adsorbate-free Co(0001), surface Co atom (bonded to 9 Co, and to O of the adsorbate; 0.2 Å above the adsorbate-free surface's top heavy atom) beside intact adsorbed BuOH, coverage 1.19 per nm² by RPBE ΔSCF on r2SCAN+rVV10 geometries (remark: its lab check passed, but had no case like this; its calibration, in a metal, may not carry over; about the mean of a spin-split line) -> binding energy of the Co 2p3/2 photoemission line (zero at the Fermi level, calibrated using one measured line) 778.15 eV